Zn2Cd2BeTe5 (Imm2, orthorhombic) by GGA-PBEsol (remark: doubtful) → mean electronic relative permittivity 8.740, long-wavelength refractive index (mean over directions) 2.956
NaHgI3 (C2/m) by r²SCAN → mean electronic relative permittivity 4.172, long-wavelength refractive index (mean over directions) 2.042
Mg2ZnN2 (C2/m) by GGA-PBEsol (remark: doubtful) → mean electronic relative permittivity 6.203, mean lattice thermal conductivity at 300 K 8.162 W/(m K), mean lattice thermal conductivity at 300 K with a single isotope of each element 8.382 W/(m K), long-wavelength refractive index (mean over directions) 2.490
BiCaKI6 (P312, trigonal), +1.6% biaxial strain parallel to (0001) by r2SCAN+D3(BJ)-ATM → mean electronic relative permittivity 3.838, long-wavelength refractive index (mean over directions) 1.959, birefringence (extraordinary less ordinary index) -0.125
Zn4HgTe5 (Imm2, orthorhombic) by GGA-PBEsol (remark: doubtful) → mean electronic relative permittivity 10.24, mean lattice thermal conductivity at 300 K 3.510 W/(m K), mean lattice thermal conductivity at 300 K with a single isotope of each element 3.560 W/(m K), long-wavelength refractive index (mean over directions) 3.200
BiTaO4 (P-1) by r²SCAN → mean electronic relative permittivity 5.578, long-wavelength refractive index (mean over directions) 2.362
MgCaSrSe3 (C2/c, monoclinic) by GGA-PBEsol → mean electronic relative permittivity 6.062, long-wavelength refractive index (mean over directions) 2.462
YTlSe2 (R-3m) by AM05 → mean electronic relative permittivity 8.153, long-wavelength refractive index (mean over directions) 2.855, birefringence (extraordinary less ordinary index) 0.126